First-principles data

U4C3As2 [C2/m] | r2SCAN | enthalpy of formation: -0.63 eV/atom
Al5Pd2Ce [Immm] | r2SCAN | enthalpy of formation: -0.73 eV/atom
AuCN (gold cyanide) [P6mm] | r²SCAN+rVV10 | enthalpy of formation: 0.38 eV/atom
FrIF [I4/mmm] | r2SCAN | enthalpy of formation: -1.88 eV/atom
AuBiS2 [R-3m] | r²SCAN+rVV10 | enthalpy of formation: -0.10 eV/atom
LiCa2AlSi2 [Pmc21] | r2SCAN | enthalpy of formation: -0.52 eV/atom
Cr2AgTe3I [R-3m] | r2SCAN | enthalpy of formation: -0.38 eV/atom
Al3PdIr2Sc3 [P-62m] | r2SCAN | enthalpy of formation: -0.95 eV/atom
ReMnNdO6 [P2_1] | r2SCAN | enthalpy of formation: -2.42 eV/atom
TlKRb2F6 [Fm-3m] | r²SCAN0 | enthalpy of formation: -2.67 eV/atom
BiCaO3 [P3] | r2SCAN | enthalpy of formation: -1.95 eV/atom
Hf3Ge2B4 [R-3m], nonmagnetic calculation | PBE | enthalpy of formation: -0.73 eV/atom